Calculated properties

1. SiF₃-SnH₃ + CH3C(O)OOH reaction in water (Si-Sn bond oxidation, cluster model of SiGeSn), 1 M etchant, +3 explicit H2O, multi-step oxidation: LC-ωPBE-D3(BJ)/SMD//B3LYP-D4 (remark: this method missed its lab check) Gibbs energy of the reactant complex relative to the separated reactants (25 °C) 29.5 kJ/mol, Gibbs energy of the first transition state relative to the separated reactants (Si-O forms and 2 H transfers, 25 °C) 37.4 kJ/mol, Gibbs energy of the intermediate relative to the separated reactants (adduct, 25 °C) 26.9 kJ/mol, Gibbs energy of the second transition state relative to the separated reactants (Sn-O forms, Si-Sn breaks, O-O breaks and 2 H transfers, 25 °C) 54.6 kJ/mol, Gibbs energy of the product complex relative to the separated reactants (25 °C) -466.7 kJ/mol
2. bare bixbyite Y2O3(111), reaction YCl3(py)* + 3 H* (on O) → Y vacancy holding 3 H + YCl3(py)(g) (py = pyridine) at a top Y atom (originally bonded to 5 O), 1.94 nm² cell: ωB97M-V//r2SCAN+rVV10 (remark: not checked against measurements; a state may be metastable) desorption energy of the etch product 5.90 eV